{"formula": "wurtzite-type AlN with zinc substituted on 8.33% and hafnium on 8.33% of the cation sites", "case": "(0001) film, biaxial strain ε = -2%, one quasi-random cation arrangement in an Al₄₀Zn₄Hf₄N₄₈ cell", "xc": "DFT (LDA)", "remark": "not checked against measurements", "static dielectric constant in the c-plane, strain-clamped": 8.67, "ε_33^S (static)": 11.20}
{"formula": "wurtzite Al₀.₇₅Sc₀.₂₅N co-doped with Zn on 4.17% of cation sites and O on 4.17% of anion sites", "case": "relaxed lattice parameters and positions (zero stress), one Al₃₄Sc₁₂Zn₂N₄₆O₂ SQS, no configurational averaging", "xc": "DFT (r2SCAN)", "static dielectric constant in the c-plane, strain-clamped": 9.21, "ε_33^S (static)": 12.10}